Computed values

the gas-phase reaction WCl5(NH2) → WCl5 + NH2 | a collision-limit estimate on ωB97M(2)//PBE0-D3(BJ) (remark: not checked against measurements; spin-orbit coupling is treated only roughly) | log10(k∞,max/s⁻¹) at 200 °C -6.8 | log10(k∞,max/s⁻¹) at 300 °C -2.5 | log10(k∞,max/s⁻¹) at 400 °C 0.6
hydroxylated (-111) face of monoclinic-phase HfO2 bearing 2.3 terminal and 2.3 bridging OH groups per square nanometer, surface Hf atom (bonded to 6 O, and to N of the adsorbate; 1.8 Å below the adsorbate-free surface's top heavy atom) beside the adsorbed product of the step O-Hf(NMe2)3* → O-HfH(NMe2)2* + MeN=CH2 (earlier: Hf(NMe2)4 binds at O-H and loses NMe2 as HNMe2), surface concentration Γ = 0.76 nm⁻² | r2SCAN ΔSCF on r2SCAN+rVV10 geometries (remark: its lab check passed, but had no case like this; its calibration, in a metal, may not carry over; the product may have lower forms; less sure for a transition metal in a compound) | Hf 4f7/2 XPS binding energy referred to the vacuum level of the surface before adsorption and calibrated to a single measured peak 21.32 eV